monoclinic HfO2 [P21/c, #14], fluorine–hydrogen complex (F_i–H_i), total magnetization (μB): 1 for q = -1, 0 for q = -2, metastable minimum for q = -1 by DD-r2SCAN (remark: one charge is never the lowest (negative U); the pair isn't bound at some charges) → mass-weighted displacement ΔQ between the charge states (-1/-2) 3.44 amu^½ Å, largest displacement of an atom between the charge states (-1/-2) 0.44 Å
beta-Si3N4 [P63/m, #176], germanium–vacancy complex (GeSi–VN), on N bonded to 3 Si at 1.74 Å on average, magnetization 0 μB per cell at charge -1 and 1 μB per cell at charge -2, not the lowest-energy form at charge -1 by DD-r2SCAN → mass-weighted displacement ΔQ between the charge states (-1/-2) 2.00 amu^½ Å, largest displacement of an atom between the charge states (-1/-2) 0.20 Å